Calculations on a Si atom (bonded to N and 3 C) of intact adsorbed trimethyl(pyrrolidino)silane on pristine W(110) (coverage 0.88 per nm²) with PBEsol ΔSCF on r2SCAN+rVV10 geometries (remark: not checked against measurements; the hole is probably overscreened in this small cell) yield a core-level Si 2p3/2 binding-energy shift (relative to Si bonded to N and 3 C in gaseous SiMe3(NC4H8), after adding the adsorbate-free surface's work function) of 0.39 eV.
Calculations on an O atom (neighbours Ga at 1.83 Å (which has 4 O), Ga at 1.84 Å (4 O), Zn at 2.08 Å (4 O); 2.72 Å from the defect) at interstitial H (charge -1; as H on metal; nearest metals Zn at 1.7 Å, Zn at 1.8 Å, Ga at 3.0 Å, Ga at 3.1 Å and Ga at 3.1 Å) in amorphous Ga-Zn oxide (Ga:Zn = 1:1) with LAK on r2SCAN geometries (remark: such values missed their lab check; a learned potential made the glass; usually not the lowest form at this charge) yield an oxygen-17 quadrupolar coupling C_Q of 4.60 MHz and an asymmetry parameter of the nuclear quadrupole interaction of 0.62.
With PBEsol on r2SCAN+rVV10 geometries, we obtain for a ferroelectric o-phase (Pca21) Hf0.5Zr0.5O2 (001) layer between two grounded Hf-terminated HfN (111) contacts (8 cation planes thick, ordered alloy, rock-salt HfN strained to fit the film, abrupt single-domain model, polarization counted from cubic fluorite) (remark: not checked against measurements; the electrode is strained by up to 5.3%; the film became distorted at an interface) an out-of-plane internal field E_int in the film (positive if parallel to the polarization) of -2.7 MV/cm.
With LAK on r2SCAN geometries, we obtain for an O atom (bonded to 1 In and 2 Ga; to 2 In and 2 Ga without the defect; 2.75 Å from the defect) at an O vacancy holding one H (charge +1; as H on metal; the missing O was bonded to 2 In and 2 Ga; nearest metals In at 2.1 Å, Ga at 2.2 Å, Ga at 2.4 Å, In at 2.5 Å and Zn at 2.9 Å) in amorphous In-Ga-Zn oxide (In:Ga:Zn = 2:3:1) (remark: such values missed their lab check; a learned potential made the glass) an oxygen-17 quadrupolar coupling C_Q of -3.73 MHz.
Calculations on the V_{C}–P_{C} pair in 4H-SiC [P63mc, hexagonal] (on the quasi-cubic site of C and the quasi-cubic site of C, net spin 0 μB at charge +3 and 1 μB at charge +2) with DD-r2SCAN (remark: the pair isn't bound at some charges; such values missed their lab check) yield a classical (Franck-Condon) emission energy for radiative electron capture at charge +3 of 1.94 eV, a vertical photoionisation energy for electron release from charge state +2 of 3.09 eV, a vertical transition energy for radiative hole capture, initial charge state +2 of 0.41 eV and a vertical photoionization energy for hole emission from charge state +3 of 1.56 eV.
With r2SCAN+rVV10, we obtain for the etch step *AsH + HCl(g) → Cl (on 1 In) + *AsH-H (HCl splitting its H-Cl bond; once the site has reacted with 1 HCl) on bare In0.5Ga0.5As(110) (1.46 nm² cell) (remark: the alloy is an ordered stand-in; so low a frequency is only rough) a lower bound for the imaginary wavenumber at the transition state of 98 cm⁻¹.
With r2SCAN meta-GGA, we obtain for the hexagonal AlV2C(0001) surface [P63/mmc, hexagonal] (MAX-phase structure, 26.2 Å slab, relaxed in the 1×1 cell, cut between atomic planes 2.15 Å apart, with V outermost on one side and Al on the other, on the side cut with Al outermost, for the outermost Al atom) (remark: r2SCAN probably overstates the clean faces' magnetism) an outward relaxation relative to the bulk-terminated position of 0.00 Å, a lateral atomic relaxation from the bulk-truncated position of 0.00 Å, a net Bader charge of -0.16 e, a shortest aluminum-vanadium distance of 2.722 Å and a site-resolved magnetic moment of 0.00 μB.
Calculations on an O atom (neighbours Ga at 1.87 Å (which has 4 O), Zn at 1.93 Å (4 O), In at 2.23 Å (6 O); 1.43 Å from the defect) at an O vacancy (charge +2; the missing O was bonded to 2 Ga and 1 Zn; nearest metals Zn at 2.0 Å, Ga at 2.3 Å, Ga at 2.6 Å, In at 3.0 Å and Ga at 3.7 Å) in non-crystalline In–Ga–Zn oxide with [In]:[Ga]:[Zn] = 1:4:1 with r2SCAN ΔSCF (remark: not checked against measurements; a learned potential made the glass; includes a lasting rearrangement of the glass; without the cell's charged background, about 0.2 eV higher per unit of positive charge) yield a XPS chemical shift ΔE_b of the O 1s level relative to its mean in the defect-free film of -0.21 eV.
With rev-vdW-DF2, we obtain for the surface step Ta(CH3)3Cl2* + Al* → Ta(CH3)3Cl* + AlCl* on the Al-terminated Al3Ta(110) surface carrying 17.2 preadsorbed Al per nm² (1.4 nm² cell) (remark: this method missed its lab check on clean surfaces' barriers; a lower path, on which other bonds change too, may exist; the clean surface's value is doubtful; it binds differently on the clean surface) an E_TS(covered) − E_TS(clean), both relative to the gas phase of 0.67 eV.
Calculations on the O interstitial at the 61.9° Σ17 (1 -5 5)/(-7 -1 1) asymmetric GB of CaF2-type CoSi2 (site ranked 26 of 77 from the most stable by a learned potential, 0.99 solute atoms per nm²) with r2SCAN meta-GGA (remark: not checked against measurements; may depend on the cell's size) yield a segregation energy relative to the most stable site in bulk CoSi2 (negative if bound) of -0.06 eV.
Calculations on the Pd_{Hf} defect in monoclinic HfO2 (charge +2, spin 1, about C1 symmetry, nucleus: O with 1 Pd at 2.10 Å and 3 Hf at 2.20 to 2.46 Å, 3.14 Å from the atom with the most spin) with HSE06 hybrid DFT yield an isotropic hyperfine parameter a for ¹⁷O of -6.59 MHz, an anisotropic ¹⁷O hyperfine coupling constant b (A∥ = a + 2b) of -4.69 MHz, a ¹⁷O quadrupolar coupling constant C_Q of -5.48 MHz, a nuclear quadrupole coupling asymmetry η of 0.30, a N↑ − N↓ in the atom's Voronoi cell of 0.055 electrons and an atomic s spin population ρ_s (PAW sphere) of 0.002 electrons.
With r2SCAN-D4/SMD//B3LYP-D4, we obtain for aqueous Si-O scission with HF as the etching species (Si(OH)F2-OSiH3 cluster for SiO2) (2 further explicit waters, etchant at 1 mol/L, associative path) (remark: this method missed its lab check; the change with temperature is unreliable) a lg(k/s⁻¹) per bond from Eyring theory at 80 °C and c(etchant) = 1 mol/L of 7.1.
With r2SCAN ΔSCF on r2SCAN+rVV10 geometries, we obtain for a Ti atom (in C4H12N2Ti; bonded to 2 N, and to 3 O of the surface) of the adsorbed product of the step O-H* + O-Ti(NMe2)3* → (O)2Ti(NMe2)2* + HNMe2 (earlier: Ti(NMe2)4 binds at O-H and loses NMe2 as HNMe2) on amorphous Ta2O5 with 4.7 OH per nm² (coverage 0.79 per nm²) (remark: its lab check passed, but had no case like this; one small patch, and a learned potential made the glass; the surface is metastable, as it has a lower form; its calibration, in a metal, may not carry over; the product may have lower forms; less sure for a transition metal in a compound) a Ti 2p3/2 core ionization energy (relative to the vacuum level of the surface with no adsorbate, calibrated using one experimental peak) of 460.95 eV.
Calculations on a free-standing 1.19 nm thick (0001) film of Co [P63/mmc] (6 atomic layers, with 9.6 O atoms/nm² adsorbed in an ordered layer on the top face, 300 K, current along [1-100]) with RPBE on rescaled PBEsol geometries (remark: not checked against measurements) yield a ballistic conductance per width G/W at -0.2 eV relative to the Fermi level of 13.8 G₀/nm, a ballistic conductance per width G/W at -0.1 eV relative to the Fermi level of 13.3 G₀/nm, a ballistic conductance per width G/W at +0.1 eV relative to the Fermi level of 14.3 G₀/nm and a ballistic conductance per width G/W at +0.2 eV relative to the Fermi level of 15.1 G₀/nm.
With r2SCAN+rVV10, we obtain for the ligand transfer F* + Hhfac → hfac* + HF, which hands hfac to a top Ga atom (originally bonded to 3 N and 3 F) on GaN(0001) with 75 % F coverage relative to top-layer Ga (1.40 nm² cell) (remark: not checked against measurements; other bonds change too; the polar slab has an unscreened field) a ΔE_ads before reaction (negative if bound) of -2.09 eV, a reaction energy at infinite separation of both reactants and products of -1.24 eV, an energy of reaction from the isolated reactants to the adsorbed products, without desorption of -2.72 eV and an E_des(product) of 1.48 eV.
Calculations on interstitial O next to a vacancy of Al in Al3Ti [I4/mmm] (vacancy on the 4d Al site, in a hole beside the vacant site, D022 structure) with r2SCAN meta-GGA (remark: not checked against measurements) yield a defect formation energy relative to the lowest-energy O site at the Al-rich limit where a native defect becomes spontaneous of 2.33 eV, a defect formation energy relative to the lowest-energy O site at the Ti-rich limit where a native defect becomes spontaneous of 1.14 eV and a defect formation energy relative to the lowest-energy O site, with chemical potentials halfway between their extremes of 1.47 eV.
With transition-state theory with Eckart tunneling on PBE0-D3(BJ)//ωB97X-D3(BJ), we obtain for the protonolysis reaction SiH2I2(g) + (CH3)3CNH2(g) → SiHI2NHC(CH3)3(g) + H2(g) (remark: the same calculation in ωB97M-V missed its lab check on rates) a log10 of the high-pressure-limit rate constant (cm³ molecule⁻¹ s⁻¹) at 100 °C of -31.5, a log10 of the high-pressure-limit rate constant (cm³ molecule⁻¹ s⁻¹) at 200 °C of -28.4, a log10 of the high-pressure-limit rate constant (cm³ molecule⁻¹ s⁻¹) at 300 °C of -26.3 and a log10 of the high-pressure-limit rate constant (cm³ molecule⁻¹ s⁻¹) at 400 °C of -24.7.
With r2SCAN+rVV10, we obtain for Br/Al(100) with 12.6 Br atoms nm⁻² adsorbed on the originally clean surface (1.27 nm² cell) (remark: a rebuilt layer, which a real surface needn't reach) a mean Bader charge before the modification, lifted surface Al bonded to 4 Br of the added atoms of 0.00 e and a Bader charge after modification (mean), lifted surface Al bonded to 4 added Br of 2.37 e.
Calculations on interstitially incorporated Zr in amorphous W2N (relaxed from the largest voids, mean over sites) with PBEsol on r2SCAN geometries (remark: the same calculation in r2SCAN missed its lab check; a learned potential made the glass; an estimate, as the glass settled further at some sites; single hops understate the barrier to diffusion) yield a dissolution energy at the saddle point of the lowest-barrier hop, relative to bulk Zr of 0.70 eV.
Calculations on a surface Mo atom (bonded to O and 10 Mo, and to C of the adsorbate; 1.1 Å below the adsorbate-free surface's top heavy atom) beside intact adsorbed CF2 on half-monolayer (2×1) phase of O in triply coordinated sites on Mo(110) (coverage 0.89 per nm²) with r2SCAN ΔSCF on r2SCAN+rVV10 geometries (remark: its lab check passed, but had no case like this) yield a Mo 3d5/2 core-level binding energy relative to E_F (calibrated against one experimental peak) of 227.99 eV, a Mo 3d5/2 binding energy shift relative to the substrate peak of 0.09 eV, a Mo 3d5/2 BE shift from the substrate line (initial-state part only) of 0.12 eV and a final-state relaxation term in BE(Mo 3d5/2) − BE(substrate Mo 3d5/2) of -0.03 eV.
With r2SCAN with HSE06 band edges, we obtain for Gd on Al's site in luzonite Ga3AlAs4 [P-43m] (an ordered alloy) a sole stable charge state of 0.00 e.
Calculations on platinum thermal ALD on Pt(111), precursor Pt(CH3)2(CO)2, second reactant O3, third reactant H2 (doses: 10 Pa for 2 s then 100 Pa for 10 s then 100 Pa for 10 s, with 5 s purges) with a mean-field microkinetic model on r2SCAN+rVV10//rev-vdW-DF2 (worse than guessing on published processes) (remark: this model missed its lab check; the model has no sink for the precursor's carbon, so any that stays limits growth; no sign that the precursor is stable; saturation is unsure, as dense layers rebuild the surface) yield an upper temperature limit of the ALD window (scanned from 50 to 400 °C) of 400 °C.
Calculations on thermal ALD of CuAl2 on Al/Cu-terminated θ-CuAl2(101) from Cu(acac)2, then AlH(CH3)2 (doses: 10 Pa for 2 s then 100 Pa for 10 s, with 5 s purges, acac: acetylacetonate) with a mean-field microkinetic model on rev-vdW-DF2 (worse than guessing on published processes) (remark: this model missed its lab check; growth from the precursor alone may be false; the precursor already loosens a ligand as it lands; the model has no sink for the precursor's carbon, so any that stays limits growth; saturation is unsure, as dense layers rebuild the surface; no growth of CuAl2, with solid Al2O3 favoured; that may be false, as this functional puts deposition too far uphill; the co-reactant alone keeps depositing its own metal) yield a net areal density of Al atoms added per cycle at 100 °C of 0.28 atoms/nm² and a net areal density of Cu atoms added per cycle at 100 °C of 0.00 atoms/nm².
Calculations on WPt2 [Immm] ((111) top surface, current in that plane and perpendicular to [1-10], single crystal with fully diffuse surfaces) with r2SCAN + a Boltzmann size-effect model (remark: not checked against measurements; its bulk resistivity comes from a calculation that missed its lab check) yield a resistivity of a 5 nm wide square wire at 295 K of 82.9 μΩ-cm, a resistivity of a 10 nm wide square wire at 295 K of 59.1 μΩ-cm and a resistivity of a 20 nm wide square wire at 295 K of 47.1 μΩ-cm.
Calculations on the reactant complex of the gas-phase protolysis MoO2Br2 + CH3CH2OH → MoO2(CH3CH2O)Br + HBr (singlet) with PW6B95-D3(BJ)//ωB97X-D3(BJ) (remark: not checked against measurements) yield a ΔH_298 with respect to the isolated reactants of -43.8 kJ mol⁻¹.
With HSE06 hybrid DFT, we obtain for the O_{i} defect in cubic Zn4SeS3 [P-43m, cubic] (an ordered alloy) (remark: a lower state may be missing; a charge may not be stable; the host's gap may be too narrow; this method missed its lab check) a (+2/+1) defect level above the top of the valence band of 0.10 eV, a (+2/+1) defect level below the bottom of the conduction band of 2.93 eV, a (+1/0) defect level above the top of the valence band of 0.32 eV and a (+1/0) defect level below the bottom of the conduction band of 2.71 eV.
With r2SCAN meta-GGA, we obtain for Mg on Al's site next to N on O's site in alpha-Al2O3 [R-3c] (charge +3, C1 symmetry, local vibrational mode: the 2nd highest of 2, an asymmetric O-N-O stretch) a fractional contribution of the defect's nitrogen atom to the kinetic energy of the mode of 0.51, a squared amplitude of the normalised mass-weighted eigenvector on one O atom at a distance of 1.37 Å from the defect N of 0.20, a squared amplitude of the normalised mass-weighted eigenvector on one O atom at a distance of 1.36 Å from the defect N of 0.13 and an angle between the c axis and the displacement of the defect N atom of 82 °.
Calculations on γ-InSe (R3m) with Cd on 2% of the In sites (3.4×10²⁰ cm⁻³) (bulk layered crystal, periodic array of neutral dopants, site beside 3 Se and 1 In (in its layer's upper half, along z), at the undoped r2SCAN+rVV10 lattice, site symmetry 3m, no spin-orbit coupling) with TASK on r2SCAN+rVV10 geometries (remark: not checked against measurements; another form is close in energy, and other methods may prefer it) yield a depth of the Fermi level below the VBM (pristine host, same hole density, compensating jellium) of 0.248 eV.
With r2SCAN+rVV10, we obtain for tetragonal MoSi2(110)/graphene-bilayer coincidence interface with Cl replacing Si (most stable site, one solute atom per 0.71 nm², matched at 4:13 surface cells, rotated by 13.9°, graphene strained by 2.1% and 1.8%) (remark: an idealized interface, with no sites tried inside the graphene) a distance from the Cl solute to the nearest Si atom of 2.18 Å, a distance from the Cl solute to the nearest Mo atom of 2.50 Å, a distance from the Cl solute to the nearest C atom of 2.94 Å, an atoms-in-molecules (AIM) charge of the Cl solute atom of -0.79 e and an atomic volume of the Cl solute (Voronoi) of 18.9 Å3.
With HSE06 ΔSCF, we obtain for an O atom (bonded to 3 Al at 1.79 to 1.96 Å and 1 Hf at 2.39 Å; 1.9 Å into the amorphous Al2O3 from the interface) in a stack of amorphous HfO2 on amorphous Al2O3 (remark: atoms' shifts narrowly missed their lab check; one small model of the interface) a ΔE_B(O 1s) referenced to the average line position inside the a-Al2O3 layer of 0.49 eV.
With transition-state theory on r2SCAN+rVV10, we obtain for the reaction Si-O + HCl → Si-Cl + H-O of one molecule with one Si-O bond in amorphous Si28B6P4O75 (BPSG, 3 B : 2 P : 14 Si) (at one 1.61 Å bond picked for a low transition state, with the attacked Si bonded to 4 O, and the leaving O to 2 Si at an angle of 140° to the bond) (remark: not checked against measurements; the glass is a bond-switching model; the highest of 2 saddles; the attacked bond doesn't fully break; no tunnelling or back reaction) a decadic logarithm of the kinetic prefactor in s⁻¹ with the zero-point vibrational term at 900 °C of 12.3.
With RPBE on rescaled r2SCAN geometries, we obtain for a freestanding 0.38-nm-thick (111)-oriented thin film of cubic TaN [Fm-3m, cubic] (3 atomic layers, both faces Ta-terminated) (remark: not checked against measurements) an energy per atom relative to the bulk crystal at 0 K (excess atoms referenced to Ta metal) of 0.728 eV per atom and an excess energy normalised by nominal surface area (T = 0 K, extra atoms referred to tantalum metal) of 2.05 J/m2.